Computed values

wurtzite AlN with Ca on 8.33% of the cation sites and Ti on 8.33% of the cation sites, (0001) film at -3% biaxial strain, one quasi-random Al40Ca4Ti4N48 cell, single domain / DFT-LDA (remark: the same calculation in r2SCAN+rVV10 missed its lab check) / d<sub>33</sub>,f along the film normal: 3.27 pm/V
wurtzite AlN doped with 33.3% In on the cation sites, (0001) film, biaxial strain ε = -1%, one Al<sub>32</sub>In<sub>16</sub>N<sub>48</sub> quasirandom cell, no domain walls / DFT (PBEsol) (remark: the same calculation in r2SCAN+rVV10 missed its lab check) / d<sub>33</sub>,f along the film normal: 3.39 pm/V
wurtzite GaN doped with 16.7% B on the cation sites, (0001) film, biaxial strain ε = +2%, one Ga<sub>40</sub>B<sub>8</sub>N<sub>48</sub> quasirandom cell, no domain walls / DFT (PBEsol) (remark: the same calculation in r2SCAN+rVV10 missed its lab check) / d<sub>33</sub>,f along the film normal: 2.50 pm/V
wurtzite GaN doped with 16.7% In on the cation sites, (0001) film, biaxial strain ε = -2%, one Ga<sub>40</sub>In<sub>8</sub>N<sub>48</sub> quasirandom cell, no domain walls / DFT-LDA (remark: the same calculation in r2SCAN+rVV10 missed its lab check) / d<sub>33</sub>,f along the film normal: 1.66 pm/V
polar orthorhombic (Pca21) ZrO2 with Gd on 6.25% of the cation sites and compensating vacancies on 1.56% of the O sites, (111) film at 0% biaxial strain, one quasi-random Zr30Gd2O63 cell, single domain, axis 1 the long one and 3 along the polarization as counted from fluorite / r2SCAN meta-GGA (remark: not checked against measurements) / d<sub>33</sub>,f along the film normal: -1.22 pm/V
wurtzite AlN co-doped with Ca (16.7% of cation sites) and Si (16.7% of cation sites), (0001) film, biaxial strain ε = -1%, one Al<sub>32</sub>Ca<sub>8</sub>Si<sub>8</sub>N<sub>48</sub> quasirandom cell, no domain walls / DFT (PBEsol) (remark: the same calculation in r2SCAN+rVV10 missed its lab check; functionals disagree widely) / d<sub>33</sub>,f along the film normal: 3.39 pm/V
beryllium-doped Hf<sub>0.5</sub>Zr<sub>0.5</sub>O<sub>2</sub> in the polar Pca2_1 phase, Be on 3.12% of cation sites with compensating V_O on 1.56% of O sites, biaxially strained (-2%) (001) film, one Zr<sub>16</sub>Hf<sub>15</sub>BeO<sub>63</sub> special quasi-random supercell, monodomain state, direction 1 the long axis and direction 3 the polar axis, with P measured from fluorite / DFT-LDA (remark: not checked against measurements; functionals disagree widely) / d<sub>33</sub>,f along the film normal: -3.69 pm/V
scandium-doped Hf<sub>0.5</sub>Zr<sub>0.5</sub>O<sub>2</sub> in the polar Pca2_1 phase, Sc on 6.25% of cation sites with compensating V_O on 1.56% of O sites, biaxially strained (+3%) (111) film, one Hf<sub>15</sub>Zr<sub>15</sub>Sc<sub>2</sub>O<sub>63</sub> special quasi-random supercell, monodomain state, direction 1 the long axis and direction 3 the polar axis, with P measured from fluorite / DFT (PBEsol) (remark: not checked against measurements) / d<sub>33</sub>,f along the film normal: 3.45 pm/V